First-principles data

r2SCAN run on NdIrGe2 (No. 71) finished: theoretical density = 10.06 g/cm³, decomposition energy (negative if stable) = -33 meV atom⁻¹, density of states at the Fermi level = 0.35 per eV per atom
r2SCAN run on LaNi2ThN4 (No. 121) finished: theoretical density = 8.69 g/cm³, decomposition energy (negative if stable) = 80 meV atom⁻¹, cohesive energy per atom = 5.64 eV atom⁻¹, density of states at the Fermi level = 0.48 per eV per atom
r2SCAN run on Ni31Ge6Si6 (No. 143) finished: theoretical density = 8.50 g/cm³, decomposition energy (negative if stable) = 14 meV atom⁻¹, cohesive energy per atom = 4.90 eV atom⁻¹, density of states at the Fermi level = 0.61 per eV per atom
r2SCAN run on ZnBe2O3 (No. 36) finished: theoretical density = 4.44 g/cm³, decomposition energy (negative if stable) = 21 meV atom⁻¹, cohesive energy per atom = 5.44 eV atom⁻¹
r2SCAN run on GaO(OH) (gallium oxyhydroxide) (No. 36) finished: theoretical density = 4.82 g/cm³, decomposition energy (negative if stable) = 18 meV atom⁻¹, cohesive energy per atom = 4.42 eV atom⁻¹; vs expt.: GaO(OH) (orthorhombic, Pnma): density 5.23 g/cm³ (298 K)
r2SCAN run on NiPdAs (No. 189) finished: theoretical density = 9.64 g/cm³, cohesive energy per atom = 4.18 eV atom⁻¹, density of states at the Fermi level = 0.62 per eV per atom; vs expt.: NiPdAs (majakite): density 10.42 g/cm³ (X-ray density)
r2SCAN+rVV10 run on KCaSb (No. 129) finished: theoretical density = 2.90 g/cm³, decomposition energy (negative if stable) = 12 meV atom⁻¹, cohesive energy per atom = 2.95 eV atom⁻¹
r2SCAN run on Zr2Pt2GaSb (No. 115) finished: theoretical density = 10.21 g/cm³, decomposition energy (negative if stable) = 18 meV atom⁻¹, cohesive energy per atom = 5.81 eV atom⁻¹
r2SCAN+rVV10 run on Zn3S2F2 (C2/c) finished: theoretical density = 4.36 g/cm³, decomposition energy (negative if stable) = 41 meV atom⁻¹, cohesive energy per atom = 3.49 eV atom⁻¹
r2SCAN run on HoPaAl4 (No. 191) finished: theoretical density = 6.79 g/cm³, decomposition energy (negative if stable) = 89 meV atom⁻¹, density of states at the Fermi level = 0.74 per eV per atom
r2SCAN run on Pd2Pt2Se (No. 63) finished: theoretical density = 12.75 g/cm³, cohesive energy per atom = 4.53 eV atom⁻¹, density of states at the Fermi level = 0.839 per eV per atom
r2SCAN+rVV10 run on Na2Th4P5 (P-3m1) finished: theoretical density = 6.93 g/cm³, decomposition energy (negative if stable) = 20 meV atom⁻¹, cohesive energy per atom = 5.52 eV atom⁻¹, density of states at the Fermi level = 0.39 per eV per atom
r2SCAN run on HoCuSi (P63/mmc) finished: theoretical density = 7.80 g/cm³, decomposition energy (negative if stable) = -63 meV atom⁻¹, density of states at the Fermi level = 0.36 per eV per atom
LDA run on AlMoReO8 (No. 156) finished: theoretical density = 4.72 g/cm³
r2SCAN run on Ti2Cd4N (P-3m1) finished: theoretical density = 7.82 g/cm³, decomposition energy (negative if stable) = 1 meV atom⁻¹, cohesive energy per atom = 3.28 eV atom⁻¹, density of states at the Fermi level = 0.36 per eV per atom
r2SCAN run on La2MgO4 (No. 64) finished: theoretical density = 6.32 g/cm³, decomposition energy (negative if stable) = 35 meV atom⁻¹, cohesive energy per atom = 6.44 eV atom⁻¹